formula & symmetry & case & theory & result \\
\hline
InAlO$_3$ & Cm & keeping the ScAlO$_3$ lattice & GGA-PBE & average distance from each atom to its closest neighbor 1.885 Å; avg. 1NN shell distance (In site) 2.094 Å \\
FeNbSe$_4$ & P2/m & at p = 2 GPa & rev-vdW-DF2 & cell volume per atom 19.4 Å^3/atom \\
Ti3SSe5 & P3m1 & - & PBE+D3(BJ) & ρ 5.252 g/cm3; average distance from each atom to its closest neighbor 2.511 Å; a-axis length 3.459 Å; c-axis length 17.41 Å; average distance from the Ti site to its 6 nearest neighbors 2.520 Å \\
Ba$_2$ScNbO$_6$ & P4/mmm & uniaxial strain ε = +1% along [110] & B3LYP & computed direct gap E$_g$,dir 2.278 eV \\